## CsIrTaO6 (Imma, No. 74)
DFT-r2SCAN results
heat of formation: -1.93 eV atom⁻¹

## NiIr2 (Immm, No. 71)
DFT-r2SCAN results
heat of formation: -0.01 eV atom⁻¹

## NiC4O4·4H2O (C2/c, No. 15)
r2SCAN+U+rVV10 results
heat of formation: -0.93 eV atom⁻¹

## Ni3ZnB (Pmma, No. 51)
DFT-r2SCAN results
heat of formation: -0.20 eV atom⁻¹

## Nd2Re3Si5 (P4/mnc, No. 128)
DFT-r2SCAN results
heat of formation: -0.59 eV atom⁻¹

## TaRu2Te6 (C2/m, No. 12)
r2SCAN+rVV10 results
heat of formation: -0.29 eV atom⁻¹

## PtCu14Au (Amm2, No. 38)
DFT-r2SCAN results
heat of formation: -0.01 eV atom⁻¹

## Na2SrMnBr8 (P2/m, No. 10)
r2SCAN+U+rVV10 results
heat of formation: -1.41 eV atom⁻¹